First-principles data

| compound | symmetry | theory | magnetic moment [μB/atom] |
|---|---|---|---|
| NiYScSiO6 | R3, rhombohedral | HSE | 0.20 |